Simulation summary

r2SCAN on r2SCAN+rVV10 geometries gives the adsorbed product of the step Pt(MeCp)Me3 → C9H15Pt* + H* (Pt(MeCp)Me3 dissociates at a C-H bond of the ring's methyl) on Ru(0001)-(2×2) with 0.25 ML of O in hcp sites (coverage = 0.99/nm2) (remark: the product may have lower forms) a work function with the adsorbate of 4.20 eV.
r2SCAN on r2SCAN+rVV10 geometries gives reacted Mo(CO)6 (split into C5MoO5 (on Co) and CO (on Co)) on adsorbate-free Co (0001) facet (coverage = 1.19/nm2) (remark: other products may be lower) a work function with the adsorbate of 5.40 eV.
r2SCAN on r2SCAN+rVV10 geometries gives intact adsorbed benzotriazole on adsorbate-free Rh (111) facet (coverage = 1.01/nm2) a work function with the adsorbate of 3.99 eV.
r2SCAN on r2SCAN+rVV10 geometries gives reacted BuNH2 (turned into C4H12N (with H from the slab, with no bond to the surface)) on (111) surface of TiN with a full oxygen overlayer where the next nitrogen layer would lie and hydrogen on every third oxygen atom (coverage = 1.08/nm2) (remark: an idealized termination; other products may be lower) a work function with the adsorbate of 2.24 eV.
r2SCAN on r2SCAN+rVV10 geometries predicts that reacted B2H6 (split into B2H3 (on Ir) and 3 × H (on Ir)) on adsorbate-free Ir (111) facet (coverage = 0.98/nm2) (remark: other products may be lower) has a work function with the adsorbate of 5.19 eV.
r2SCAN on r2SCAN+rVV10 geometries gives intact adsorbed PCl3 on bare NiAl (110) substrate (coverage = 1.08/nm2) (remark: at best metastable, as a reacted form is lower) a work function with the adsorbate of 4.77 eV.
r2SCAN on r2SCAN+rVV10 geometries gives intact adsorbed PH3 on bare (001) surface of C54-TiSi2 (coverage = 0.64/nm2) (remark: the thin slab distorts; the surface is metastable, as it has a lower form; at best metastable, as a reacted form is lower) a work function with the adsorbate of 3.49 eV.
r2SCAN on r2SCAN+rVV10 geometries predicts that the adsorbed product of the step MoCl3* → MoCl2* + Cl* (earlier: MoCl5 dissociates at its bond to Cl, then the fragment gives Cl to the face) on adsorbate-free Cu (111) facet (coverage = 1.14/nm2) (remark: the product may have lower forms) has a work function with the adsorbate of 5.06 eV.
r2SCAN on r2SCAN+rVV10 geometries predicts that reacted MeSO3H (split into CH3O2S (on W) and OH (on W)) on bare W(110) (coverage 0.88 per nm²) (remark: other products may be lower) has a work function with the adsorbate of 4.13 eV.
r2SCAN on r2SCAN+rVV10 geometries predicts that reacted WCl5 (split into Cl3W (on Al and Ru) and 2 × Cl (on Al and Ru)) on bare RuAl (110) substrate (coverage = 1.00/nm2) (remark: other products may be lower) has a work function with the adsorbate of 4.93 eV.
r2SCAN on r2SCAN+rVV10 geometries predicts that intact adsorbed benzotriazole on p(2×1)-O/Mo(110) (0.5 ML, threefold hollow) (coverage = 0.89/nm2) has a work function with the adsorbate of 3.76 eV.
r2SCAN on r2SCAN+rVV10 geometries predicts that reacted SiMeCl3 (split into CH3Cl2Si (on Co and Si) and Cl (on Co and Si)) on adsorbate-free (111) surface of CoSi2 with Si/Co/Si as its top three atomic layers (coverage = 0.91/nm2) (remark: other products may be lower) has a work function with the adsorbate of 4.89 eV.
r2SCAN on r2SCAN+rVV10 geometries predicts that reacted SiF2 (split into FSi (on Ni and Si) and F (on Si)) on bare NiSi(010), in the setting Pnma, whose b is the shortest axis (coverage 0.89 per nm²) (remark: the thin slab distorts; the surface is metastable, as it has a lower form; other products may be lower) has a work function with the adsorbate of 5.26 eV.